DFT results

According to RPBE//rev-vdW-DF2, the H-transfer step from adsorbed AlH3Cl to the Cu(111) surface, AlH3Cl* → AlH2Cl* + H* has a forward activation barrier from the adsorbed reactant of 0.10 eV.
According to r²SCAN+rVV10//rev-vdW-DF2, the reaction Rh(acac)3* → Rh(acac)2* + acac* on Rh(111) precovered with 2.5 CH3 per nm² (1.57 nm² cell, acac: acetylacetonate) (remark: the same calculation in rev-vdW-DF2 missed its lab check on clean surfaces' barriers; the layer rearranges into a higher form than its reference, and a lower one may exist; the search may have missed a lower arrangement of the layer; DFT didn't follow the whole path; the saddle is mainly another motion than the bond's breaking; the slab's lower magnetic state isn't used) has a forward activation barrier from the adsorbed reactant of 1.18 eV.
According to rev-vdW-DF2, the reaction HN(CH3)2* → N(CH3)2* + H* on Si-terminated TaSi2(10-12) (remark: this method missed its lab check) has a forward activation barrier from the adsorbed reactant of 0.97 eV and a transition-state energy relative to the gas-phase reactant of -0.22 eV.
At the r²SCAN+rVV10//rev-vdW-DF2 level, the reaction CH3CH* → CH3* + CH* on Ir(111) (remark: the same calculation in rev-vdW-DF2 missed its lab check) shows a forward activation barrier from the adsorbed reactant of 0.87 eV.
According to rev-vdW-DF2, the reaction MoO(NH3)Cl3* → MoO(HCl)(NH2)Cl2* on Mo/N-terminated β-Mo2N(001) (remark: this method missed its lab check) has a forward activation barrier from the adsorbed reactant of 1.36 eV.
According to RPBE//rev-vdW-DF2, the reaction NO* → N* + O* on Si-terminated tetragonal WSi2(112) (remark: the surface itself rearranges) has a forward activation barrier from the adsorbed reactant of 0.18 eV.
According to RPBE//rev-vdW-DF2, the reaction CCH2OH* → CCHOH* + H* on Ru(0001) has a forward activation barrier from the adsorbed reactant of 0.12 eV.
According to rev-vdW-DF2, the reaction CN* → C* + N* on Si-terminated CoSi2(111) precovered with 16.1 Si per nm² (lateral cell area: 1.12 nm²) (remark: this method missed its lab check on clean surfaces' barriers; the saddle has no imaginary mode on a rigid slab; the surface itself rearranges) has a forward activation barrier from the adsorbed reactant of 1.78 eV and a transition-state energy relative to that on the clean surface, both referenced to the gas phase of -0.45 eV.
According to RPBE//rev-vdW-DF2, the reaction cyclo[CH2CH2CH2CHCH]* → cyclo[CH2CH2CHCHCH]* + H* on Al-terminated γ-TiAl(110) (remark: the reactant is unbound in this method, so this means little) has a forward activation barrier from the adsorbed reactant of 1.42 eV.
At the rev-vdW-DF2 level, the reaction Ti(N(CH3)2)(NH3)(Cp)* → Ti(NH3)(Cp)* + N(CH3)2* on N/Ti-terminated TiN(100) (remark: this method missed its lab check; a lower path, on which other bonds change too, may exist) shows a forward activation barrier from the adsorbed reactant of 1.40 eV.
At the rev-vdW-DF2 level, scission of surface-bound Ni(CO)2 into surface-bound Ni(CO) and CO on Ni(111) (remark: this method missed its lab check) shows a forward activation barrier from the adsorbed reactant of 0.24 eV.
According to r²SCAN+rVV10//rev-vdW-DF2, the reaction SiCl* → Cl* + Si* on Co(0001) (remark: the same calculation in rev-vdW-DF2 missed its lab check) has a forward activation barrier from the adsorbed reactant of 0.44 eV.